DFT-r2SCAN predicts that the La-Mg-Al compound La3MgAl (Cmcm) has a mean La Bader volume of 31.5 Å3, a mean Mg Bader volume of 24.2 Å3 and a mean Al Bader volume of 37.4 Å3.
DFT-HSE06 predicts that KMgInAs2 (C2/m) has a calculated min. direct gap of 1.29 eV and a calculated band gap with SOC of 1.22 eV.
r2SCAN+rVV10 predicts that HgP (R-3m) has a m_e* (DOS) of 0.55 m_0, a CB effective density of states at room temperature of 1e+19 cm^-3, an energy difference between the first and second conduction bands of 0.26 eV, a m_h* of 0.29 m_0, an intralayer hole effective mass of 0.29 m_0 and a hole DOS effective mass of 1.1 m_0.
DFT-r2SCAN predicts that the Ta-Pd compound Ta2Pd3 (I4/mmm) has a shear modulus of 72.8 GPa, an elastic modulus (E) of 195 GPa, a negative ratio of transverse to axial strain of 0.34, a crystal density of 14.3 g cm⁻³, a bulk modulus (K) of 206 GPa and a universal anisotropy of 1.5.